compound; symmetry; system; method; result
tetragonal Hf₂Ni₉Ge(001) surface; P4/mmm, tetragonal; no spin; DFT (r2SCAN); surface formation energy 2.3 J/m2
trigonal Sr₄Mg₃Zn₅P₈(0001) surface; P3m1, trigonal; -; DFT (r2SCAN); surface formation energy 0.7 J/m2
trigonal In₆Si₂O₇; P-3, trigonal; -; hybrid DFT (HSE06); theoretical E_gap 0.8 eV
orthorhombic HfSnO₄; Pca2₁, orthorhombic; -; r2SCAN+rVV10; "ρ 8.35 g/cm³; cohesive energy 6.47 eV atom⁻¹"
Na2Ni3Mn2Sn2O10; P-1; -; PBE0; atomic volume 11 Å3/atom
monoclinic NaLi₂Ni(CO₃)(PO₄); P2₁, monoclinic; -; r2SCAN+U; "maximum magnetic moment on an individual atom 1.71 μ_B; magnetic polarization J 0.00 T; energy of the lowest non-ferromagnetic order relative to the ferromagnetic state -4 meV per magnetic atom"
rhombohedral HfTiN₂; R-3m, rhombohedral; -; DFT (r2SCAN); bulk modulus B_0 274 GPa
hexagonal Au₃SeF; P6₃/mmc, hexagonal; -; r2SCAN+rVV10; atomic volume 20 Å3/atom